crystal	space group	case	theory	remark	result
Ni₃B	I-4	-	DFT (PBEsol)	-	elastic stiffness c33 392.7 GPa; elastic stiffness c44 100.9 GPa; Poisson's ratio (Hill) 0.368
NaO₂Br	P2₁/c	-	HISS	-	computed E_g (direct) 4.584 eV
MgMnAu₂	P4/mmm	substitutional vanadium on the Mn site, 1 out of 8	DFT (PBEsol)	-	lattice parameter a 3.187 angstrom; c-axis length 6.509 angstrom; average of the 8 shortest interatomic distances from the doping site 2.737 angstrom; ΔV/V (per-atom volumes) 0.146 %
LiSr₃Ru₂O₉	P-3	substitutional Ba on the Sr site (site 1 of 2), 1 out of 9	PET-MAD-S 1.6 (machine-learned potential)	doubtful: the cell's symmetry or starting geometry may have kept it from a lower structure	energy of substitution 0.08 eV
LiSnBr₃	Cmc2₁	free-standing 2D crystal, 1 layer thick	rev-vdW-DF2	-	hole effective mass m_h* harmonically averaged over directions 1.109 m0
Ir₂CoPt	P4mm	-	DFT (PBEsol)	without LO-TO splitting	highest phonon wavenumber at q = 0 (without LO–TO splitting) 253 cm⁻¹
SrTiIr	P4/nmm	substitutional Zr on the Ti site, 1 out of 8	r2SCAN meta-GGA	-	DOS within ~0.4 eV of E_F 0.861 states/eV per atom
(010) ZnSnPSb surface	Cc	slab thickness = 4.2 Å	vdW-DF-C09	doubtful: it includes the strain energy of another functional's geometry	surface energy γ 0.67 J/m²